Simulation summary

Crystal & Symmetry & Case & Functional & Remark & Result \\
\hline
calcium dioxide (CaO$_2$) & #15 & electrons & HSE06 + SOC & - & (S²σ/τ)_max at T = 300 K 91 ×10¹⁰ W/(m K² s); (S²σ/τ)_max at T = 600 K 150 ×10¹⁰ W/(m K² s); (S²σ/τ)_max at T = 900 K 180 ×10¹⁰ W/(m K² s) \\
Ca$_5$ZnO$_6$ (calcium zinc oxide) & #12 & electrons & r²SCAN + SOC & - & (S²σ/τ)_max at T = 300 K 4.3 ×10¹⁰ W/(m K² s); (S²σ/τ)_max at T = 600 K 16 ×10¹⁰ W/(m K² s); (S²σ/τ)_max at T = 900 K 33 ×10¹⁰ W/(m K² s) \\
BWO (Bi$_2$WO$_6$) & #41 & holes & r²SCAN + SOC & - & (S²σ/τ)_max at T = 300 K 9.6 ×10¹⁰ W/(m K² s); (S²σ/τ)_max at T = 600 K 18 ×10¹⁰ W/(m K² s); (S²σ/τ)_max at T = 900 K 23 ×10¹⁰ W/(m K² s) \\
Ca5Ga2As6 & Pbam & electrons & r²SCAN + SOC & The undoped crystal's own electrons and holes change the coefficient by 10 μV/K or more up to 10¹⁹ per cm³ at 600 K and up to 10¹⁹ at 900 K, and the second set's often at heavier doping and lower temperature too. Those values hang on the gap, and on giving electrons and holes the same relaxation time. r2SCAN usually makes a gap too narrow. HSE06 gives these bands a gap of 0.69 eV & (S²σ/τ)_max at T = 300 K 8.0 ×10¹⁰ W/(m K² s); (S²σ/τ)_max at T = 600 K 17 ×10¹⁰ W/(m K² s); (S²σ/τ)_max at T = 900 K 23 ×10¹⁰ W/(m K² s) \\
MgSO4·H2O & C2/c & electrons & r²SCAN + SOC & - & (S²σ/τ)_max at T = 300 K 3.0 ×10¹⁰ W/(m K² s); (S²σ/τ)_max at T = 600 K 8.3 ×10¹⁰ W/(m K² s); (S²σ/τ)_max at T = 900 K 15 ×10¹⁰ W/(m K² s) \\
Pb$_2$TmSbO$_6$ & #148 & electrons & r²SCAN + SOC & - & (S²σ/τ)_max at T = 300 K 9.1 ×10¹⁰ W/(m K² s); (S²σ/τ)_max at T = 600 K 24 ×10¹⁰ W/(m K² s); (S²σ/τ)_max at T = 900 K 40 ×10¹⁰ W/(m K² s) \\
AgBSe$_2$ & #122 & electrons & r²SCAN + SOC & - & max. power factor/τ (Seebeck magnitude ≥ 100 μV/K, T = 300 K) 4.1 ×10¹⁰ W/(m K² s); max. power factor/τ (Seebeck magnitude ≥ 100 μV/K, T = 600 K) 39 ×10¹⁰ W/(m K² s) \\
LaMgAuP2 & P3m1 & electrons & HSE06 + SOC & - & (S²σ/τ)_max at T = 300 K 14 ×10¹⁰ W/(m K² s); (S²σ/τ)_max at T = 600 K 35 ×10¹⁰ W/(m K² s); (S²σ/τ)_max at T = 900 K 62 ×10¹⁰ W/(m K² s) \\
Ag4Hg3Sn2Se9 & P1 & holes & r²SCAN + SOC & The undoped crystal's own electrons and holes change the coefficient by 10 μV/K or more up to 10¹⁸ per cm³ at 600 K and up to 10¹⁹ at 900 K, and the second set's often at heavier doping and lower temperature too. Those values, of which some even have their sign reversed, hang on the gap, and on giving electrons and holes the same relaxation time. r2SCAN usually makes a gap too narrow. HSE06 gives these bands a gap of 0.95 eV & (S²σ/τ)_max at T = 300 K 5.8 ×10¹⁰ W/(m K² s); (S²σ/τ)_max at T = 600 K 15 ×10¹⁰ W/(m K² s); (S²σ/τ)_max at T = 900 K 22 ×10¹⁰ W/(m K² s) \\
rhombohedral NdOF & R-3m & holes & HSE06 hybrid DFT & - & (S²σ/τ)_max at T = 300 K 18 ×10¹⁰ W/(m K² s); (S²σ/τ)_max at T = 600 K 32 ×10¹⁰ W/(m K² s); (S²σ/τ)_max at T = 900 K 38 ×10¹⁰ W/(m K² s) \\
Ba$_2$AlTe$_4$ (barium aluminum telluride) & #11 & electrons & r²SCAN + SOC & The undoped crystal's own electrons and holes change the coefficient by 10 μV/K or more up to 10²¹ per cm³ at 300 K, up to 10²¹ at 600 K and up to 10²¹ at 900 K, and the second set's often at heavier doping and lower temperature too. Those values, of which some even have their sign reversed, hang on the overlap, and on giving electrons and holes the same relaxation time. r2SCAN can close a real gap. HSE06 gives these bands no gap & (S²σ/τ)_max at T = 300 K 2.9 ×10¹⁰ W/(m K² s); (S²σ/τ)_max at T = 600 K 0.0011 ×10¹⁰ W/(m K² s); (S²σ/τ)_max at T = 900 K 0.00045 ×10¹⁰ W/(m K² s) \\
Ti$_3$GeO$_8$ & #21 & electrons & HSE06 + SOC & - & (S²σ/τ)_max at T = 300 K 9.8 ×10¹⁰ W/(m K² s); (S²σ/τ)_max at T = 600 K 21 ×10¹⁰ W/(m K² s); (S²σ/τ)_max at T = 900 K 30 ×10¹⁰ W/(m K² s) \\